First-principles data

LAK with a full core hole on r2SCAN geometries run on non-crystalline InGaZnO4 formed by cooling at 270 kelvin per picosecond, O atom (neighbours Ga at 1.83 Å (which has 4 O), Zn at 1.93 Å (4 O), In at 2.10 Å (5 O)), non-defective cell, melt-quench realization 1, spectrum broadened by 1 eV, photon energies calibrated using the experimental ZnO peak (remark: not checked against measurements; a learned potential made the glass) finished: absolute height of the 1st of 2 peaks in the oxygen K-edge absorption spectrum = 0.91 Mb, O K-edge XAS peak cross-section (peak 2 of 2) = 1.02 Mb